Within PBE0-D3(BJ)//ωB97X-D3(BJ), the gas-phase dissociation Mo(EtCp)H2 → MoH2 + EtCp (remark: not checked against measurements) is found to have a BDE at 0 K of 3.36 eV. Within PBE0-D3(BJ)//ωB97X-D3(BJ), the gas-phase dissociation Ru(allyl)Br(CO)2 → Ru(allyl)(CO)2 + Br (remark: not checked against measurements) is found to have a BDE at 0 K of 2.60 eV. the gas-phase dissociation Al(iBu)Cl2 → AlCl2 + iBu was studied in r2SCAN-D4//ωB97X-D3(BJ) (remark: not checked against measurements), where its BDE at 0 K equals 3.12 eV. the splitting of a free RhClBr₂ molecule into neutral RhClBr and Br fragments was studied in ωB97M-V//ωB97X-D3(BJ) (remark: not checked against measurements; a ground state's spin is unsure), where its BDE at 0 K equals 1.50 eV. the splitting of a free POI molecule into neutral PI and O fragments was studied in PBE0-D3(BJ)//ωB97X-D3(BJ) (remark: not checked against measurements), where its BDE at 0 K equals 6.05 eV. the gas-phase dissociation GaHEt → GaH + C2H5 was studied in r2SCAN-D4//ωB97X-D3(BJ) (remark: not checked against measurements), where its BDE at 0 K equals 1.29 eV. the gas-phase dissociation Hdmae → dmae + H (parent molecule: 2-dimethylaminoethanol, dmae: 2-dimethylaminoethoxyl radical) was studied in B2GP-PLYP-D3(BJ)//ωB97X-D3(BJ) (remark: not checked against measurements), where its BDE at 0 K equals 4.43 eV. the removal of CH₃ from gaseous C₂H₅Br to leave CH₂Br (parent molecule: bromoethane) was studied in r2SCAN-D4//ωB97X-D3(BJ) (remark: not checked against measurements), where its BDE at 0 K equals 3.46 eV. the gas-phase dissociation AlCl3(CO) → AlCl2(CO) + Cl was studied in PBE0-D3(BJ)//ωB97X-D3(BJ) (remark: not checked against measurements), where its BDE at 0 K equals 4.82 eV. Within ωB97M-V//ωB97X-D3(BJ), the gas-phase dissociation Ru(C2H4)(CO) → Ru(C2H4) + CO (remark: not checked against measurements; unsure, as CCSD(T) disagrees; a ground state's spin is unsure) is found to have a BDE at 0 K of 1.66 eV. Within B2GP-PLYP-D3(BJ)//ωB97X-D3(BJ), the gas-phase dissociation Au(CNMe) → Au + CNMe (CNMe: methyl isocyanide) (remark: not checked against measurements) is found to have a BDE at 0 K of 1.02 eV. Within ωB97M-V//ωB97X-D3(BJ), the removal of GeH₃ from gaseous Ta(GeH₃)Cl₄ to leave TaCl₄ (remark: not checked against measurements) is found to have a BDE at 0 K of 1.69 eV. the gas-phase dissociation Si(OMe)3(O2CH) → Si(OMe)2(O2CH) + OCH3 was studied in B2GP-PLYP-D3(BJ)//ωB97X-D3(BJ) (remark: not checked against measurements), where its BDE at 0 K equals 5.06 eV. the gas-phase dissociation NHF → NF + H was studied in PBE0-D3(BJ)//ωB97X-D3(BJ) (remark: not checked against measurements), where its BDE at 0 K equals 3.08 eV. Within PBE0-D3(BJ)//ωB97X-D3(BJ), the gas-phase dissociation ZnMe(NHtBu) → Zn(NHtBu) + CH3 (remark: not checked against measurements) is found to have a BDE at 0 K of 3.15 eV. the gas-phase dissociation HfCpF3 → HfF3 + Cp was studied in PBE0-D3(BJ)//ωB97X-D3(BJ) (remark: not checked against measurements), where its BDE at 0 K equals 4.26 eV.